DFT results

uncovered (111) face of rhodium, surface Rh atom (bonded to 9 Rh, and to O of the adsorbate; 0.1 Å above the adsorbate-free surface's top heavy atom; one of 2 alike) beside the adsorbed product of the step MoO2Cl2 → MoO2Cl* + Cl*, coverage 1.01 per nm² / PBEsol ΔSCF on r2SCAN+rVV10 geometries (remark: its lab check passed, but had no case like this; the product may have lower forms) / Rh 3d5/2 core-level binding energy relative to E_F (calibrated against one experimental peak) 307.06 eV / XPS chemical shift of Rh 3d5/2 from the substrate component -0.16 eV